1. W4Zn3CdO16 (P2), +2% biaxial strain in the (100) plane, other dimensions held: r2SCAN+D3(BJ)-ATM ε∞ (isotropic average) 4.704, n_avg (long-wavelength limit, mean over directions) 2.169